Computed values

Q: What does r2SCAN ΔSCF give for an In atom (with a share of the trapped electrons; neighbours O at 2.20, 2.25, 2.26 and 2.35 Å; nearest metal Zn at 2.76 Å; 1.75 Å from the defect) at an O vacancy (charge 0; the missing O was bonded to 1 In, 1 Ga and 1 Zn; nearest metals In at 1.8 Å, Zn at 1.9 Å, Ga at 2.3 Å, In at 2.9 Å and In at 3.5 Å) in amorphous form of InGaZnO₄ (remark: not checked against measurements; a learned potential made the glass)?
A: The In 3d core-level binding energy shift relative to the In average in the defect-free film is -0.14 eV.

Task: estimate the PBE0-D3(BJ)//ωB97X-D3(BJ) result for the gas-phase dissociative ionization e⁻ + TiCl3(NEt2) → TiCl3⁺ + NEt2 + 2 e⁻ (remark: not checked against measurements).
Answer: thermodynamic threshold (T = 0 K) 11.98 eV

Task: estimate the B2GP-PLYP-D3(BJ)//ωB97X-D3(BJ) result for the gas-phase dissociation RuCpH(CO) → RuCpH + CO (remark: not checked against measurements).
Answer: 0 K bond dissociation energy 2.33 eV

Q: What does PBEsol (partly with r2SCAN force constants) + T-matrix and Boltzmann transport give for iridium at a substitutional site in diamond cubic elemental silicon (charge 0, 1 unpaired e⁻, defect conc. 1E20/cm³) (remark: the same calculation in r2SCAN missed its lab check; leaves out scattering by the defect's spin or reorientation; rough, as its electronic state depends on the k-points)?
A: The lattice thermal conductivity suppression (1 − κL/κL,0) at 300 K is 69 % and the 1/κ_defective − 1/κ_pristine at 300 K is 17 m K/kW.

Task: estimate the transition-state theory on r2SCAN+rVV10 result for the reaction C3H9OSi* + H* → C3H10OSi at a full inhibitor layer of (dimethylamino)trimethylsilane (bound by SiMe3(NMe2) + H* → SiC3H9* + C2H7N; 2.7 per nm²) on amorphous Al2O3 with 7.2 OH per nm² (1.11 nm² cell) (remark: this method missed its lab check on layers' densities and losses; one patch of a glass that a learned potential made; the slab has a lower form).
Answer: log10 of the net rate per site in s⁻¹ at 150 °C, ignoring competing reactions 0.8, log10 of the net rate per site in s⁻¹ at 250 °C, ignoring competing reactions 4.3, log10 of the net rate per site in s⁻¹ at 350 °C, ignoring competing reactions 6.6 and log10 of the net rate per site in s⁻¹ at 450 °C, ignoring competing reactions 8.3

Q: What does RPBE//rev-vdW-DF2 give for Mo(CH3NCH2) adsorbed on Si-terminated tetragonal MoSi2(112) (remark: the same calculation in rev-vdW-DF2 missed its lab check)?
A: The formation energy relative to Mo(s), CH₄(g), NH₃(g) and H₂(g) is 2.16 eV.

Task: estimate the r2SCAN + Landauer transport result for Ti at the (11-21)[1-100] symmetric tilt grain boundary in hcp Ru (substituting for Ru, 2.39 solute atoms per nm²) (remark: this method missed its lab check on pure metals' clean boundaries; may not be converged).
Answer: solute-induced increase in specific grain boundary resistance 0.115 fΩ m², resistance-area product 0.511 fΩ m², 1 − T̄ (T̄ = mean electron transmission probability) 44.5 % and Landauer G/A 0.8704 ×10¹⁵ S/m²

Q: What does r2SCAN+rVV10 give for a structurally rearranged, initially clean (001) face of monoclinic HfO₂ that has adsorbed 5.7 HCl molecules per square nanometer (1.05 nm² supercell) (remark: a rebuilt layer, which a real surface needn't reach)?
A: The back-bond scission count per cell is 2.

Task: estimate the RPBE + Boltzmann transport with electron-phonon scattering result for LiAg₂Ge (Fm3̄m, #225) (remark: the same calculation in r2SCAN missed its lab check on Hall coefficients for a constant mean free path).
Answer: 295 K ordinary Hall coeff. (low field, − for electrons, + for holes) 1.47 ×10⁻¹⁰ m³/C and Hall mobility limited by electron-phonon scattering at T = 295 K 9.5 cm²/Vs

Q: What does transition-state theory on rev-vdW-DF2//r2SCAN+rVV10 give for the reaction MeSH → SMe* + H* (by S-H scission, opening one of the surface's Si-O bonds; MeSH = methanethiol) on amorphous SiO₂ with 4.1 OH/nm² (10 Pa gas pressure, 1.45 nm² cell) (remark: this method missed its lab check on sticking probabilities; a lower path may exist; one patch of a glass that a learned potential made; the slab has a lower form; with estimated vibrations)?
A: The decadic logarithm of the rate coefficient in s⁻¹ for reaction out of the adsorbed state at 250 °C is -3.6.

Task: estimate the transition-state theory on PBEsol result for a single Ge adatom on bare Ge(100), with buckled dimers (p(2×2)) (remark: the same calculation in r2SCAN+rVV10 missed its lab check on barriers; the prefactor is assumed, and may be tenfold off).
Answer: jump rate per path in the next-easiest direction after the easiest at 25 °C 0.00013 s⁻¹, jump rate per path in the next-easiest direction after the easiest at 100 °C 0.37 s⁻¹, jump rate per path in the next-easiest direction after the easiest at 250 °C 3500 s⁻¹ and jump rate per path in the next-easiest direction after the easiest at 400 °C 580000 s⁻¹

Q: What does RPBE//rev-vdW-DF2 give for the reaction Al(N(CH3)2)(CH3)* → Al(CH3)* + N(CH3)2* on Mo(111)?
A: The reaction barrier measured from the adsorbed reactant is 0.35 eV.